DD-RSH-CAM gives ScMoN3 (Ama2, No. 40) (+1.5% biaxial strain in the (100) plane) a theoretical band gap of 1.90 eV.
SOGGA predicts that MgW4AlC2 (P-6m2) has a density of electronic states g(E) within roughly 0.2 eV on either side of the Fermi level of 0.550 states/eV per atom.
DSH gives CaBiO3 (R3, No. 146) a theoretical band gap of 4.03 eV.
optB88-vdW gives ordered HfS0.5SeTe0.5 (P3m1, No. 156) (remark: without LO-TO splitting) a top zone-centre optical mode of 288 cm-1.
DFT (r2SCAN) gives Y3PdIn2 (P-3m1) a formation enthalpy of -0.67 eV/atom.
rVV10 gives VSeBr (P21/m) a net magnetic moment μ of 0.67 μB per atom.
LDA (VWN) gives rutile niobium(IV) oxide a theoretical band gap of 0.00 eV. When NbO2 (I41/a) is measured, the band gap is 0.88 eV.
vdW-DF-cx gives HgAl2SeTe3 (P1) an average volume per atom of 30.6 Å³ per atom.